Computed values

tetragonal ZrCu2MgTe4 [I-42m, No. 121] / PET-OMat-S (machine-learned potential) / isotropic shear modulus μ (Hill approximation): 10.60 GPa / Young's modulus (Voigt–Reuss–Hill average): 29.47 GPa / single-crystal elastic constant C11: 52.52 GPa / single-crystal elastic constant C12: 40.16 GPa / single-crystal elastic constant C13: 39.25 GPa / single-crystal elastic constant C33: 58.59 GPa
tetragonal Co7Mn [P4/mmm, No. 123] / MACE-MPA-0 (machine-learned potential) / isotropic shear modulus μ (Hill approximation): 90.18 GPa / Young's modulus (Voigt–Reuss–Hill average): 229.4 GPa / maximum zone-centre vibrational frequency of the computational cell: 226.6 1/cm / Poisson's ratio (Voigt–Reuss–Hill average): 0.272 / longitudinal wave velocity of the polycrystalline aggregate: 5.729 km/s / polycrystalline shear wave velocity: 3.206 km/s